Calculated properties

With LAK on r2SCAN geometries, we obtain for a Zn atom (bonded to 5 O; to 4 O without the defect; 3.76 Å from the defect) at an O vacancy holding one H (charge -1; as H on metal; the missing O was bonded to 2 In and 2 Zn; nearest metals Zn at 1.8 Å, Zn at 1.9 Å, In at 2.1 Å, In at 2.6 Å and Zn at 3.7 Å) in In-Ga-Zn oxide (amorphous, 3:1:1 metal atomic ratio) (remark: such values missed their lab check; a learned potential made the glass; it may ionize in a larger cell; metals trap two of the electrons, and in HSE06 such forms are almost never as stable as charge +1; the sign means little, as η is near 1) a QCC C_Q for Zn-67 of 17.6 MHz.
With RPBE-D3//r2SCAN+rVV10, we obtain for SiHMe3 adsorbed on bare rutile TiO2(110) (coverage 0.87 per nm², reacted: split into SiC3H9 (on O) and OH (with O from the surface, unbound), 1 Si-H bond opened) (remark: not checked against measurements; electrons probably enter the slab's conduction band, so it's sensitive to the cell and method; depends on the slab's thickness; other products may be lower) an adsorption energy of the reacted state relative to the gas-phase molecule (negative if exothermic) of -1.14 eV.
With rev-vdW-DF2, we obtain for the sublimation Al2(C9H14N2)2(Me)2(s) → Al2(C9H14N2)2(Me)2(g) (C9H14N2 has SMILES CC(C)(C)[N-]Cc1ccc[n-]1) (4 formula units per primitive cell of the C2/c molecular crystal) (remark: this method missed its lab check on differences between like compounds; this functional's sublimation energies depend on the pseudopotentials) a sublimation energy excluding zero-point and thermal contributions of 157.8 kJ/mol, a sublimation enthalpy at 298 K from the static energy with a −2RT correction of 152.9 kJ/mol, a ΔE (crystal → unrelaxed gas-phase molecules) of 161.2 kJ/mol and a ΔE_intra (crystal conformation → relaxed gas-phase conformation) of -3.4 kJ/mol.
Calculations on a capacitor at V = 0 (film: wurtzite Ga₀.₆₇Sc₀.₃₃N (0001), both electrodes: TiC (111) with Ti termination) (film 8 cation layers thick, zigzag-chain ordering of the rarer cation, NaCl-type TiC coherently strained to the film, monodomain, layers numbered from the interface at the tail of P) with r2SCAN+rVV10 (remark: not checked against measurements; the electrode is strained by up to 6.3%; an interface reacted) yield a local cation–anion polar displacement normal to the interface at cation plane 7 of 0.56 angstrom and a local cation–anion polar displacement normal to the interface at cation plane 8 of -1.32 angstrom.
Calculations on a Cl atom (bonded to B; one of 2 alike) of intact adsorbed BCl3 on bare Ge(100) in the p(2×2) buckled-dimer reconstruction (at a coverage of 0.78/nm²) with r2SCAN on r2SCAN+rVV10 geometries (remark: partly dissociated, with a bond stretched by over 18%; at best metastable, as a reacted form is lower) yield a Bader charge on Cl in the ground state of -0.72 e, a Bader charge on Cl in the core-hole state, including the charge of the hole of 0.02 e, a core-hole-induced increase in the adsorbate's Bader electron count (overestimates CT) of 0.38 and a spread of the Cl 2p3/2 initial-state shifts across like atoms (highest minus lowest) of 0.15 eV.
With a mean-field microkinetic model on r2SCAN+rVV10//rev-vdW-DF2 (worse than guessing on published processes), we obtain for thermal ALD of ruthenium on (101̄5)-oriented ruthenium by successive exposures to [Ru(η⁴-2,3-dimethylbutadiene)(CO)₃], O₂ and H₂ (doses: 10 Pa for 2 s then 100 Pa for 10 s then 100 Pa for 10 s, with 5 s purges, dmbd: 2,3-dimethylbutadiene) (remark: this model missed its lab check; every site acts as a step edge in the model; the precursor already loosens a ligand as it lands; the model has no sink for the precursor's carbon, so any that stays limits growth) an ALD window lower temperature limit, 50–400 °C scan of 125 °C.
With HSE06 ΔSCF on r2SCAN+rVV10 geometries, we obtain for a C atom (in a molecule with no bond to the surface; bonded to 2 H, N and C; one of 4 alike) of intact adsorbed Hf(NEtMe)4 on α-cristobalite SiO₂(101) with OSiMe3 and OH coverages of 2.4 and 2.4 nm⁻² (at a coverage of 0.61/nm²) (remark: its lab check passed, but had no case like this; one of several forms of this termination) a BE(C 1s) relative to E_vac of the surface prior to adsorption (single-line experimental calibration) of 290.21 eV.
With rev-vdW-DF2, we obtain for CH₃CHCHC* → CH₂CHCHC* + H* on Si-terminated HfSi(210) (b < c < a) a transition-state C–H bond length for the bond being broken of 1.72 angstrom, a rigid-slab imaginary frequency at the first-order saddle point, given as a positive number of 687 cm-1, a net Bader charge of the adsorbate at the transition state of -1.97 e and a zero-point energy correction to the forward activation energy of -0.14 eV.